Calculated properties

compound, system, functional, remark, result
amorphous InGaZnO4 (cooled at 270 K/ps), "O atom (bonded to 2 In and 1 Zn at 1.99 to 2.09 Å), defect-free, quenched sample 7", HSE06 on r2SCAN geometries, such values missed their lab check; a learned potential made the glass, ¹⁷O quadrupolar coupling constant C_Q 6.31 MHz
a-In–Ga–Zn–O with cation ratio In:Ga:Zn = 1:1:2, "O atom (bonded to 2 Ga and 2 Zn at 1.87 to 2.07 Å), defect-free, quenched sample 6", LAK on r2SCAN geometries, such values missed their lab check; a learned potential made the glass, ¹⁷O quadrupolar coupling constant C_Q -3.33 MHz
a-In–Ga–Zn–O with cation ratio In:Ga:Zn = 1:1:4, "O atom (bonded to 2 Ga and 1 Zn at 1.85 to 1.92 Å), defect-free, quenched sample 1", HSE06 on r2SCAN geometries, such values missed their lab check; a learned potential made the glass, ¹⁷O quadrupolar coupling constant C_Q 5.76 MHz
a-In–Ga–Zn–O with cation ratio In:Ga:Zn = 3:1:2, "O atom (bonded to 1 In, 1 Ga and 1 Zn at 1.86 to 2.17 Å), defect-free, quenched sample 1", r2SCAN, such values missed their lab check; a learned potential made the glass, ¹⁷O quadrupolar coupling constant C_Q 2.80 MHz; η (EFG) 0.89